{"compound": "Kr", "space_group": "P63/mmc", "measured": "Kr (solid, Fm-3m): band gap = 11.7 eV (20 K, optical absorption)", "method": "HSE06+D3", "calculated energy band gap [eV]": 8.65}